Computed values

Compound  Space group  Theory  Remark  Result
GaPt<sub>4</sub>Sb  #123  r2SCAN  -  mean Bader basin volume (Pt) 20.3 Å³; mean Bader basin volume (Ga) 10.0 Å³; mean Bader basin volume (Sb) 16.3 Å³
C<sub>14</sub>H<sub>13</sub>O<sub>5</sub>P  #2  HSE06  -  calculated band gap 3.73 eV
SnGaRh<sub>2</sub>La  #129  r2SCAN  -  quadrupole coupling size (Ga) 10.1 MHz; highest NQR line (Ga) 5.03 MHz; field gradient Vzz (Sn) -4.78 ×10²¹ V/m²; field gradient's asymmetry (Sn) 0.00
PtNiBa<sub>2</sub>N  #123  r2SCAN  -  permittivity at 633 nm (ε1) 5.4; permittivity at 633 nm (ε2) 8.8
AgPd<sub>2</sub>Ba<sub>2</sub>  #15  r2SCAN  -  colour CIELAB (L*) 71; colour CIELAB (a*) 2; colour CIELAB (b*) 2; colour CIELAB (C*) 2
CoCdTlCl<sub>5</sub>  #15  r2SCAN+U+rVV10  -  net magnetic moment 0.00 μB/atom
GaPtLa  #187  r2SCAN  -  volume 22.9 Å³/atom
Zn<sub>5</sub>Fe  #65  r2SCAN  -  largest spin moment within a sphere 2.55 μB
Zn<sub>4</sub>P<sub>6</sub>ON<sub>12</sub>  #217  r2SCAN  -  field gradient Vzz (O) 0.00 ×10²¹ V/m²; field gradient Vzz (N) -5.89 ×10²¹ V/m²; field gradient's asymmetry (N) 0.70; quadrupole coupling size (N) 2.91 MHz; highest NQR line (N) 2.69 MHz
Zn<sub>2</sub>Cu<sub>4</sub>Sr<sub>3</sub>  #12  r2SCAN  -  elastic constant (C46) 5.9 GPa
TiAgRbCl<sub>6</sub>  #149  r2SCAN+rVV10  -  nearest neighbours (Ti–Cl) 2.35 Å; nearest neighbours (Ag–Cl) 2.72 Å; nearest neighbours (Rb–Cl) 3.22 Å
SnLa<sub>5</sub>Se<sub>4</sub>  #87  r2SCAN+rVV10  metallic, and in good metals electrons carry most of the heat  bulk over shear modulus 1.88; longitudinal sound speed 4.29 km/s; transverse sound speed 2.39 km/s; mean sound speed 2.66 km/s; Debye temperature 256 K; minimum lattice thermal conductivity 0.53 W/(m K)